Formula  System  Theory  Remark  Thermochemical threshold at 0 K [eV]
the gas-phase ion-pair formation e⁻ + Al(CF3)2 → Al(CF3)⁺ + CF3⁻ + e⁻  -  CCSD(T)//ωB97X-D3(BJ)  not checked against measurements  8.60
gas-phase dissociative ionization e⁻ + GaMe(OEt) → Ga(OEt)⁺ + CH3 + 2 e⁻  -  ωB97M-V//ωB97X-D3(BJ)  not checked against measurements  9.64
gas-phase EI fragmentation pathway BH₂(NH₃) + e⁻ → [BH₂]⁺ + NH₃ + 2e⁻  -  r²SCAN-D4//ωB97X-D3(BJ)  not checked against measurements  9.96
gas-phase dissociative electron attachment e⁻ + Rh(allyl)(CO)3 → Rh(CO)3 + allyl⁻  -  ωB97M-V//ωB97X-D3(BJ)  not checked against measurements  1.82
gas-phase dissociative electron attachment e⁻ + AlCpH → AlCp + H⁻  -  CCSD(T)//ωB97X-D3(BJ)  not checked against measurements  0.41
gas-phase dissociative ionization e⁻ + tBuOH → tBu⁺ + OH + 2 e⁻  parent molecule: tert-butanol  CCSD(T)//ωB97X-D3(BJ)  -  10.88
gas-phase dissociative electron attachment e⁻ + S(OMe)2 → S(OMe) + OCH3⁻  -  PBE0-D3(BJ)//ωB97X-D3(BJ)  not checked against measurements  1.19
the gas-phase dissociative electron attachment e⁻ + AsH2(NEt2) → AsH2 + NEt2⁻  -  ωB97M-V//ωB97X-D3(BJ)  not checked against measurements  1.52
gas-phase negative ion formation via e⁻ + CH₂ClCH₂Cl → CH₂ClCH₂ + Cl⁻  parent molecule: 1,2-dichloroethane  ωB97M-V//ωB97X-D3(BJ)  not checked against measurements  -0.01
the gas-phase dissociative ionization e⁻ + Ti(SiCl3)Cl3 → TiCl3 + SiCl3⁺ + 2 e⁻  -  r²SCAN-D4//ωB97X-D3(BJ)  not checked against measurements  9.77
gas-phase dissociative electron attachment e⁻ + ZnEt2(OMe2) → ZnEt(OMe2) + C2H5⁻  -  r²SCAN-D4//ωB97X-D3(BJ)  not checked against measurements  3.08
gas-phase electron-impact dissociative ionization e + NCl₂ → NCl⁺ + Cl + 2e  -  B2GP-PLYP-D3(BJ)//ωB97X-D3(BJ)  not checked against measurements  12.68